Calculated properties

## CrFe$_{3}$Bi$_{4}$O$_{12}$ (space group P1)
r²SCAN results
magnetic moment per atom: 0.1 μB per atom

## Sc$_{8}$O$_{5}$N (space group P4/mmm)
PBEsol results
magnetic moment per atom: 0.0 μB per atom

## AlInO$_{3}$ (space group Pnma)
r²SCAN results
volumetric mass density: 6.44 g/cc
decomposition energy (negative if stable): 47 meV/atom
atomisation energy per atom: 5.44 eV/atom

## aluminum antimonide (space group P4$_{2}$/mnm)
r2SCAN+rVV10 results
ΔH$_{f}$: -0.2 eV/atom
measured: AlSb (zincblende, F-43m): formation enthalpy = -50.4 kJ/mol (298.15 K)

## Sn$_{2}$Zn$_{2}$Sb$_{3}$P (space group C2)
r2SCAN+rVV10 results
modulus of rigidity (G): 30 GPa
tensile modulus: 77 GPa

## KNb(BO3)2 (space group R-3)
r²SCAN results
theoretical E$_{g}$ (direct): 3.21 eV

## Ca3Co2O6 (space group R-3c)
r2SCAN, harmonic results
lowest optical phonon frequency ω$_{opt}$(Γ) in r2SCAN (< 0 if imaginary): 78 cm^-1
max. phonon frequency at q = 0 (r2SCAN, without NAC): 657 cm^-1
lowest cell-doubling phonon frequency (r2SCAN, negative if imaginary): 29 cm^-1
frequency of the leading phonon instability in r²SCAN (negative, 0 if no mode is unstable): 0 cm^-1
highest frequency in the r²SCAN phonon dispersion: 657 cm^-1
r2SCAN phonon frequency averaged over all modes: 332 cm^-1

## ordered Cd$_{0.5}$Zn$_{0.5}$As$_{2}$ (space group P4$_{1}$)
r2SCAN+rVV10 results
volumetric mass density: 5.30 g/cc
decomposition energy (negative if stable): 25 meV/atom
atomisation energy per atom: 2.68 eV/atom